We ran r²SCAN+rVV10//rev-vdW-DF2 on SiH₄ adsorbed on the Mo(110) surface precovered with 10.7 × 10^14 Si atoms/cm² (slab cell with a surface area of 1.12 nm²) (remark: the same calculation in rev-vdW-DF2 missed its lab check on clean surfaces; an adsorbed state may be short-lived; it may split as it lands; it binds differently on the clean surface) and found that its change in E_ads with respect to the pristine surface (positive = less strongly bound) is 2.53 eV.